First-principles data

formula, symmetry, method, remark, result
Au7Cu, I4/mmm, optB88-vdW, doubtful, DOS near EF (about ±0.2 eV) 0.242 states/eV per atom
RhIn2, Fm-3m, HSE06, -, cell volume per atom 21.0 Å^3/atom
Pd5NiSi6, C2/m, BEEF-vdW, -, DOS near EF (about ±0.4 eV) 0.370 states/eV per atom
Ni7Si, P-6m2, r2SCAN, doubtful, cell volume per atom 10.5 Å^3/atom